DFT results

At the r²SCAN level, D019 MoRh3 (P63/mmc) shows a density of 12.00 g/cc, an E_hull (compound itself excluded from the hull) of -45 meV per atom, a cohesion energy of 5.75 eV/atom and a density of states at the Fermi energy of 0.84 per eV per atom.
At the r²SCAN level, tetragonal Co2B (I4/mcm, no. 140) shows a density of 8.29 g/cc, an E_hull (compound itself excluded from the hull) of 11 meV per atom, a cohesion energy of 5.40 eV/atom and a density of states at the Fermi energy of 0.41 per eV per atom. In the lab, Co2B (I4/mcm) shows a density of 8100 kg/m³.
According to r²SCAN+rVV10, Sb2As3Se9 (P21/c) has a density of 4.79 g/cc, an E_hull (compound itself excluded from the hull) of 112 meV per atom and a cohesion energy of 2.86 eV/atom.
According to r²SCAN+U, Mg3VO4 (I4/mmm) has a density of 4.09 g/cc and an E_hull (compound itself excluded from the hull) of 15 meV per atom.
At the r²SCAN level, Sr7In3O2 (I4/mmm) shows a density of 4.31 g/cc, an E_hull (compound itself excluded from the hull) of 80 meV per atom, a cohesion energy of 3.35 eV/atom and a density of states at the Fermi energy of 0.58 per eV per atom.
At the r²SCAN level, β-TaBiO4 shows a density of 9.22 g/cc, an E_hull (compound itself excluded from the hull) of 9 meV per atom and a cohesion energy of 6.02 eV/atom. In experiments on TaBiO4 (phase not stated), the density is 9.149 g/cm³ (from XRD lattice parameters).
According to r²SCAN, orthorhombic Lu2SrO4 (Cmcm, no. 63) has a density of 8.45 g/cc, an E_hull (compound itself excluded from the hull) of 33 meV per atom and a cohesion energy of 6.72 eV/atom.
At the r²SCAN level, monoclinic GaNa2KS3 (P2_1/c, no. 14) shows a density of 2.44 g/cc, an E_hull (compound itself excluded from the hull) of 0 meV per atom and a cohesion energy of 3.37 eV/atom.
At the r²SCAN level, Mn17Fe12 (I-43m) shows a density of 6.99 g/cc, an E_hull (compound itself excluded from the hull) of 112 meV per atom, a cohesion energy of 3.71 eV/atom and a density of states at the Fermi energy of 0.57 per eV per atom.
At the r²SCAN level, Ba3ZnO (Pm-3m) shows a density of 5.02 g/cc, an E_hull (compound itself excluded from the hull) of 58 meV per atom, a cohesion energy of 3.22 eV/atom and a density of states at the Fermi energy of 0.51 per eV per atom.
At the r²SCAN+rVV10 level, orthorhombic BiSeCl (Pnma, no. 62) shows a density of 6.74 g/cc, an E_hull (compound itself excluded from the hull) of -30 meV per atom and a cohesion energy of 3.01 eV/atom.
At the r²SCAN level, hexagonal ScTlS2 (P6_3/mmc, no. 194) shows a density of 5.61 g/cc, an E_hull (compound itself excluded from the hull) of -20 meV per atom and a cohesion energy of 4.60 eV/atom.
According to r²SCAN, SrLa4Si3O13 (P63) has a density of 5.25 g/cc, an E_hull (compound itself excluded from the hull) of -40 meV per atom and a cohesion energy of 6.82 eV/atom.
According to r²SCAN+rVV10, B2 CuSc has a density of 5.37 g/cc, an E_hull (compound itself excluded from the hull) of -36 meV per atom, a cohesion energy of 4.44 eV/atom and a density of states at the Fermi energy of 0.61 per eV per atom.
At the r²SCAN+rVV10 level, trigonal Hf4CO (P-3m1, no. 164) shows a density of 13.07 g/cc, a cohesion energy of 7.52 eV/atom and a density of states at the Fermi energy of 0.587 per eV per atom.
At the revTPSS level, tetragonal Fe2YGe2 (I4/mmm, no. 139) shows a density of 7.31 g/cc and a density of states at the Fermi energy of 0.42 per eV per atom.
According to r²SCAN, huntite-type YGa3B4O12 (R32, no. 155) has a density of 4.61 g/cc, an E_hull (compound itself excluded from the hull) of 4 meV per atom and a cohesion energy of 6.14 eV/atom.
According to r²SCAN+rVV10, Hg4Se3S (P-4m2) has a density of 7.91 g/cc, an E_hull (compound itself excluded from the hull) of 32 meV per atom, a cohesion energy of 1.99 eV/atom and a density of states at the Fermi energy of 0.01 per eV per atom.
At the r²SCAN level, tetragonal Cs5Te3 (I4/m, no. 87) shows a density of 4.37 g/cc, an E_hull (compound itself excluded from the hull) of -7 meV per atom and a cohesion energy of 2.49 eV/atom.
According to r²SCAN, hexagonal ScYO3 (P6_3cm, no. 185) has a density of 4.52 g/cc, an E_hull (compound itself excluded from the hull) of 24 meV per atom and a cohesion energy of 7.18 eV/atom. In experiments on ScYO3 (perovskite, Pnma), the density is 4.931 g/cm³ (from unit-cell volume).
At the r²SCAN+rVV10 level, tetragonal Ga3CuAs2Te2 (P-4m2, no. 115) shows a density of 5.70 g/cc, an E_hull (compound itself excluded from the hull) of 16 meV per atom and a cohesion energy of 3.40 eV/atom.
At the r²SCAN level, Sr2Ir2CuSi3 (Amm2) shows a density of 7.48 g/cc, an E_hull (compound itself excluded from the hull) of 229 meV per atom, a cohesion energy of 4.99 eV/atom and a density of states at the Fermi energy of 0.40 per eV per atom.
According to r²SCAN, cubic GaPdLi2 (F-43m, no. 216) has a density of 5.70 g/cc, an E_hull (compound itself excluded from the hull) of -22 meV per atom, a cohesion energy of 3.06 eV/atom and a density of states at the Fermi energy of 0.34 per eV per atom.
At the r²SCAN+U level, tetragonal UAgF6 (P4_2/m, no. 84) shows a density of 6.56 g/cc and an E_hull (compound itself excluded from the hull) of -54 meV per atom.
According to GGA-PBEsol, monoclinic Nb3InO9 (P2_1, no. 4) has a density of 5.71 g/cc and an E_hull (compound itself excluded from the hull) of 53 meV per atom.
At the r²SCAN level, ZrMn6GaSn5 (P-6m2) shows a density of 7.63 g/cc, an E_hull (compound itself excluded from the hull) of 18 meV per atom, a cohesion energy of 3.56 eV/atom and a density of states at the Fermi energy of 0.57 per eV per atom.
According to r²SCAN, Pt3S2 (R32) has a density of 12.62 g/cc, an E_hull (compound itself excluded from the hull) of 393 meV per atom, a cohesion energy of 4.61 eV/atom and a density of states at the Fermi energy of 0.40 per eV per atom.
At the r²SCAN level, monoclinic MnRb3O3 (P2_1/c, no. 14) shows a density of 4.22 g/cc, an E_hull (compound itself excluded from the hull) of -16 meV per atom and a cohesion energy of 3.66 eV/atom.
At the GGA-PBEsol level, tetragonal SnScTh (I4/mmm, no. 139) shows a density of 8.14 g/cc, an E_hull (compound itself excluded from the hull) of 58 meV per atom and a density of states at the Fermi energy of 1.53 per eV per atom.
According to r²SCAN, TiTa2O6 (P-1) has a density of 8.21 g/cc and a cohesion energy of 7.22 eV/atom.
At the r²SCAN level, PbSc2Te4 (C2/m) shows a density of 5.80 g/cc and a cohesion energy of 4.00 eV/atom.
At the r²SCAN level, wurtzite CdS (P6_3mc, no. 186) shows a density of 4.72 g/cc, an E_hull (compound itself excluded from the hull) of -416 meV per atom and a cohesion energy of 2.82 eV/atom. When CdS (P63mc) is measured, the density is 4.82 g/cm³ (greenockite, hexagonal) and the cohesive energy is 131.6 kcal/mol, or 2.853 eV per atom.